r2SCAN run on Ca4Pd4ZnCd (C2/m, #12) (remark: without LO-TO splitting) finished: highest Γ-point phonon frequency = 214 cm-1
SevenNet-0+D3(BJ) (machine-learned potential) run on Rb2AgTlI4 (P2/m) (remark: without LO-TO splitting) finished: highest Γ-point phonon frequency = 93 cm-1
HSE12 run on AgPt (P4/nmm, #129), at the lattice parameters of RuPt (remark: without LO-TO splitting) finished: highest Γ-point phonon frequency = 257 cm-1
PBEsol run on V3Re (P4/mmm, #123) (remark: without LO-TO splitting) finished: highest Γ-point phonon frequency = 338 cm-1